GaSe (P63/mmc, No. 194), lattice fixed to that of GaTe by HSE06 -> theoretical smallest direct gap 0.642 eV [experiment: unstrained GaSe (ε, P-6m2): smallest direct gap = 2.13 eV (single crystal, 4.2 K, magneto-optical absorption)]
GeSSe, atomically thin sheet by PBE -> mean in-plane Young's modulus of the sheet 75.35 N/m